r2SCAN+D3(BJ) run on V4S5Se2Te in P3m1 finished: average volume per atom = 19.0 A^3/atom
CHGNet 0.3.0 (machine-learned potential) run on NaLiMgZrSe4 in P2/m, -0.5% uniaxial strain along [100] finished: average volume per atom = 22.6 A^3/atom
r2SCAN+rVV10 run on Pb3Cd2S5 in R3m finished: average volume per atom = 26.4 A^3/atom
SevenNet-0 (machine-learned potential) run on YLu2TaO7 in Cmcm, ε_biax = +0.75% in the (001) plane finished: average volume per atom = 13.1 A^3/atom